The reaction [C5H14NSi]* + Hf(OtBu)4 → OtBu* + [C5H14NSi]Hf(OtBu)3* (Hf(OtBu)4 = tetrakis(tert-butoxo)hafnium) at a full inhibitor layer of (dimethylamino)trimethylsilane (bound by SiMe3(NMe2) → SiC5H14N* + ½ H2; 1.9 per nm²) on bare Ru(0001) slab (lateral cell area 1.57 nm², under 10 Pa of gas) was studied in transition-state theory on r²SCAN+rVV10 (remark: not checked against measurements; a structure isn't fully relaxed; from a constrained structure, not a true saddle; with estimated vibrations), where its log10 of the rate constant of the reaction from the adsorbed state in s⁻¹ (250 °C) equals -15.8.

The reaction O-H* + Ru(C6H6)(chd) → O-Ru(chd)(C6H6·H)* (Ru(C6H6)(chd) = (benzene)(1,3-cyclohexadiene)ruthenium) on TiN(111) terminated by a full O overlayer where the next N plane would sit, with one H per three O (lateral cell area 0.93 nm², under 10 Pa of gas) was studied in transition-state theory on rev-vdW-DF2//r²SCAN+rVV10 (remark: this method missed its lab check on sticking probabilities; with estimated vibrations), where its log10 of the rate constant of the reaction from the adsorbed state in s⁻¹ (250 °C) equals -5.3.

The reaction [C5H7O2]* + Hf(MeCp)2Me2 → Me* + [C5H7O2]Hf(MeCp)2Me* (Hf(MeCp)2Me2 = dimethylbis(methylcyclopentadienyl)hafnium) at a full inhibitor layer of acetylacetone (enol) (bound by Hacac + OH* → C5H7O2* + H2O; 3.3 per nm²), less one molecule per cell, on amorphous HfO2 with 6.7 OH/nm² (lateral cell area 1.19 nm², under 10 Pa of gas) was studied in transition-state theory on optB88-vdW//r²SCAN+rVV10 (remark: not checked against measurements; an unconfirmed saddle; one patch of a glass that a learned potential made; the product can fall back, so it assumes a further step that takes 1 s; with estimated vibrations), where its log10 of the net rate per site in s⁻¹, ignoring competing reactions (150 °C) equals -19.0, its log10 of the net rate per site in s⁻¹, ignoring competing reactions (250 °C) equals -18.5 and its log10 of the net rate per site in s⁻¹, ignoring competing reactions (350 °C) equals -18.1.

(cyclopentadienyl)tris(dimethylamido)hafnium adsorbed on a full inhibitor layer of (dimethylamino)dimethyl(octyl)silane (bound by SiMe2(nOct)(NMe2) + H* → SiC10H23* + C2H7N; 2.8 per nm²) on amorphous SiO2 with 4.1 OH/nm² (cell footprint 1.45 nm²) was studied in transition-state theory on r²SCAN+rVV10 (remark: not checked against measurements; one patch of a glass that a learned potential made; the slab has a lower form; with estimated vibrations), where its Arrhenius activation energy of molecular desorption (250 °C) equals 0.95 eV, its log10 of the prefactor of molecular desorption in s⁻¹ (250 °C) equals 19.1, its log10 of the rate constant of molecular desorption in s⁻¹ (150 °C) equals 7.7, its log10 of the rate constant of molecular desorption in s⁻¹ (250 °C) equals 9.9 and its log10 of the rate constant of molecular desorption in s⁻¹ (350 °C) equals 11.4.